Computed values

Formula & Space group & Case & Theory & Remark & Photon energy at α = 1 × 10⁴ cm⁻¹ [eV] \\
\hline
cubic boron arsenide & F$\bar{4}$3m, #216 & gap: HSE06, wavelength: 589, thickness: 500 & r²SCAN with independent particles and HSE06's gap, where absorption reaches 1 per μm & by direct transitions alone, 2.28 eV above the indirect gap & 4.11 \\
orthorhombic strontium niobium oxynitride (SrNbO$_2$N) & Ima2, #46 & - & r²SCAN with independent particles and r²SCAN's gap, where absorption reaches 1 per μm & - & 2.34 \\
Sc2(CN2)3 & C2/m & gap: own, wavelength: 589, thickness: 500 & r²SCAN with independent particles and r²SCAN's gap, where absorption reaches 1 per μm & by direct transitions alone, 0.32 eV above the indirect gap & 3.45 \\
LiBeP & P4/nmm & - & r²SCAN+rVV10 with independent particles and HSE06's gap, where absorption reaches 1 per μm & by direct transitions alone, 1.27 eV above the indirect gap & 3.03 \\
cubic cesium germanium bromide & Pm$\bar{3}$m, #221 & - & r²SCAN+rVV10 with independent particles and r²SCAN+rVV10's gap, where absorption reaches 1 per μm & - & 0.64 \\
monoclinic In$_2$Se$_2$S & Cc, #9 & gap: own, wavelength: 589, thickness: 500 & PBEsol with independent particles and PBEsol's gap, where absorption reaches 1 per μm & - & 1.02 \\
orthorhombic lithium orthothiosilicate (Li$_4$SiS$_4$) & Pnma, #62 & - & r²SCAN with independent particles and HSE06's gap, where absorption reaches 1 per μm & 0.53 eV above the gap & 4.92 \\
hexagonal KCuTe & P6$_3$/mmc, #194 & - & r²SCAN+rVV10 with independent particles and HSE06's gap, where absorption reaches 1 per μm & - & 1.77 \\